Calculated properties

1. wurtzite GaN (P63mc), In on Ga's site next to a vacancy of N, charge +3: r2SCAN meta-GGA mean QTAIM charge q(N) of 3 atoms 2.5 Å from the centre of the defect -1.55 e, mean QTAIM charge q(Ga) of 2 atoms 2.9 Å from the centre of the defect 1.47 e, q_Bader(Ga) for one atom 3.0 Å from the defect center 1.50 e, q_Bader(N) for one atom 3.0 Å from the defect center -1.59 e, mean QTAIM charge q(N) of 4 atoms 3.4 Å from the centre of the defect -1.58 e, mean QTAIM charge q(Ga) of 2 atoms 3.8 Å from the centre of the defect 1.62 e
2. O vacancy close to the Ge(001)/Al₂O₃ interface, 6.0 Å into the amorphous Al₂O₃ film, measured from interface 1 (top (001) surface of Ge in contact with Al₂O₃), site with 3-fold coordination to Al: HISS (remark: one site in one model; one charge is only metastable; includes a wider rearrangement of the stack; not converged with the cell's size; a lower structure may be missing; the same calculation in HSE06 missed its lab check) (+2/+1) charge transition level above the Ge VBM 4.03 eV, (+2/0) charge transition level above the Ge VBM 2.82 eV
3. zinc-blende CdS, manganese dopant on a cadmium site: HSE06 hybrid DFT shortest Mn–S separation, defect charge 0 2.46 Å, Mn displacement from the ideal lattice site, charge state 0 0.02 Å
4. gaseous SiF(OMe), name: fluoro(methoxo)silicon: binary-encounter-Bethe (BEB) theory on G0W0 levels//ωB97X-D3(BJ) (remark: not checked against measurements) electron collisional ionisation rate coefficient in a Maxwellian plasma with kT_e = 2 eV 1.6e-16 m³/s, electron collisional ionisation rate coefficient in a Maxwellian plasma with kT_e = 3 eV 1.4e-15 m³/s, electron collisional ionisation rate coefficient in a Maxwellian plasma with kT_e = 5 eV 9.7e-15 m³/s, electron collisional ionisation rate coefficient in a Maxwellian plasma with kT_e = 10 eV 5.4e-14 m³/s
5. Sb on a Si site at the Si-terminated CoSi₂(111)/bcc Ta(110) coincidence interface, A = 1.22 nm² per solute, coincidence lattice of 5:8 surface meshes, azimuthal rotation 24.7°, Ta strained by 0.5% and -1.5%: RPBE (remark: the same calculation in r2SCAN missed its lab check; an idealized interface, with no sites tried inside the Ta; the conductor would break within itself first) Rice-Wang embrittlement energy per solute atom, signed negative for embrittlers and positive for cohesion enhancers, solute ending up on the Ta fracture surface -2.24 eV
6. aqueous Ge–Ge hydrolysis of the germanium model cluster Ge(GeH₃)(OH)₂–GeH₃, 1 extra explicit H2O, pure water, direct path, no adduct: ωB97M-V/C-PCM//B3LYP-D4 (remark: this method missed its lab check) free energy of the pre-reaction complex with respect to the isolated reactants at 25 °C 12.4 kJ/mol, transition-state Gibbs energy measured from the separated reactants, for formation of the Ge-O bond, breaking of the Ge-Ge bond and transfer of H, 25 °C 153.2 kJ/mol, Gibbs free energy of the product complex relative to the separated reactants at 25 °C 15.7 kJ/mol
7. TiAl₃ (I4/mmm), cadmium dopant on an aluminum site, most favorable crystallographically distinct site: r2SCAN meta-GGA (remark: not checked against measurements) solution energy of Cd relative to bulk Cd and bulk Al 1.19 eV
8. gaseous Al(CF3)2, name: bis(trifluoromethyl)aluminium: G0W0@ωB97X-D3(BJ)//ωB97X-D3(BJ) (remark: not checked against measurements) binding energy of occupied level 13 counted down from the HOMO, degenerate levels counted once 37.9 eV, binding energy of occupied level 14 counted down from the HOMO, degenerate levels counted once 40.4 eV
9. Mo-site Mn at the symmetric tilt grain boundary with (114) boundary plane and [1-10] tilt axis in C11b MoSi₂, one solute per 0.81 nm² of GB, occupying the Mo site that is most compressed: r2SCAN meta-GGA (remark: not checked against measurements) segregation energy relative to a substitutional site in bulk MoSi₂ (negative = favorable segregation) -0.05 eV
10. cassiterite (SnO₂), vacant oxygen site next to a zinc dopant on a tin site, ground-state configuration in each charge state: HSE06 hybrid DFT (remark: not checked against measurements) relaxation volume in charge state 0 1.1 Å^3, biaxial strain coefficient of the formation energy, (001) plane, tensile strain positive, charge state q = 0 -23 meV/%, ∂E_form/∂ε for [100] uniaxial loading with free lateral relaxation, tensile strain positive, charge 0 -5 meV/%
11. C₂H₆/RuAl(110) with mixed Al/Ru termination: r²SCAN+rVV10//rev-vdW-DF2 (remark: the same calculation in rev-vdW-DF2 missed its lab check on binding energies; the slab's lower magnetic state isn't used) harmonic-oscillator adsorption free energy at 10 Pa, 200 °C 0.56 eV, harmonic-oscillator adsorption free energy at 10 Pa, 300 °C 0.77 eV, harmonic-oscillator adsorption free energy at 10 Pa, 400 °C 0.97 eV
12. amorphous WO3, reaction W-O + H2 → W-H + H-O of one molecule with one W-O bond, at one 1.69 Å bond picked as typical, with the attacked W bonded to 5 O, and the leaving O to 1 W, before the molecule comes: r²SCAN+rVV10 (remark: a learned potential made the glass; its cells are open ones, with large voids) net charge on the attacked W by Bader partitioning 2.98 e, Bader charge of the leaving oxygen -0.78 e